Simulation summary

crystal & space group & method & birefringence Δn (n$_e$ − n$_o$) \\
\hline
cubic K$_2$TaVO$_6$ & Fm$\bar{3}$m & PBEsol & 0.000 \\